{"formula": "TiTaRu2", "sg": "P4/mmm, No. 123", "case": "uniaxial [001] strain of +1%, laterally clamped", "xc": "PBE", "average DOS within approximately ±0.2 eV of the Fermi level [states/eV per atom]": 0.848, "mean Fermi speed [10⁵ m/s]": 2.992, "E_strain [meV per atom]": 1.428, "longitudinal stress in uniaxial tension (+) or compression (−) [GPa]": 2.722}
{"formula": "VFe", "sg": "Pm-3m, No. 221", "case": "biaxially strained by -1.5% in the (001) plane, cell otherwise fixed", "xc": "revPBE", "average DOS within approximately ±0.2 eV of the Fermi level [states/eV per atom]": 1.225, "mean Fermi speed [10⁵ m/s]": 2.954, "electron spin polarization in an energy window around E_F [%]": 60.00, "largest on-site spin moment [μB]": 1.201, "E_strain [meV per atom]": 7.402, "average in-plane stress (tensile positive) [GPa]": -6.039, "experimental value": "unstrained VFe (CsCl type, ordered, Pm-3m): ordered moment 1.14 μB (for Fe, approximate, derived from sublattice moments of 80% ordered sample)"}
{"formula": "ZnGeN2", "sg": "Ima2, No. 46", "xc": "vdW-DF-cx", "average DOS within approximately ±0.2 eV of the Fermi level [states/eV per atom]": 0.097}
{"formula": "TiVGeSi3", "sg": "C2", "case": "-1.2% uniaxial strain along [100]", "xc": "PBE", "average DOS within approximately ±0.2 eV of the Fermi level [states/eV per atom]": 0.360, "E_strain [meV per atom]": 2.010, "longitudinal stress in uniaxial tension (+) or compression (−) [GPa]": -3.642}